PbSr₄S₅(100) surface in I4/mmm, 8.4 Å thick film | r²SCAN | γ_surf: 0.79 J m⁻²
orthorhombic perovskite YLaO₃(001) surface, 11.7 Å thick film | r²SCAN | γ_surf: 1.23 J m⁻²
NaZnAsO4 in I-4, (100) surface, 10.2 Å film | r²SCAN | γ_surf: 0.67 J m⁻²
Heusler InNi₂Mg(110) surface, 6.5 Å thick film | PBEsol | γ_surf: 1.34 J m⁻²